{"formula": "cubic yttrium sesquioxide", "sg": "Ia-3", "case": "substitutional P impurity at the Y site, on the 24d site with 6 O neighbours at a mean 2.28 Å, with the pure elements as reservoirs", "xc": "HSE", "remark": "a hybrid suits this metal reservoir poorly; not checked against measurements", "defect formation energy E^f for a mid-gap Fermi level [eV]": 4.96, "stable charge state q at midgap E_F [e]": 2, "defect formation energy ΔH_D,q (q = +2, E_F = E_V) [eV]": -0.69, "defect formation energy ΔH_D,q (q = 0, E_F = E_V) [eV]": 6.89}
{"formula": "4H-carborundum", "sg": "P63mc", "case": "Ti at an interstitial site, with the pure elements as reservoirs", "xc": "HSE", "remark": "a lower state may be missing; a hybrid suits this metal reservoir poorly; not checked against measurements", "defect formation energy E^f for a mid-gap Fermi level [eV]": 5.53, "stable charge state q at midgap E_F [e]": 2, "defect formation energy ΔH_D,q (q = +4, E_F = E_V) [eV]": 1.44, "defect formation energy ΔH_D,q (q = +3, E_F = E_V) [eV]": 1.66, "defect formation energy ΔH_D,q (q = +2, E_F = E_V) [eV]": 2.39, "defect formation energy ΔH_D,q (q = +1, E_F = E_V) [eV]": 4.28}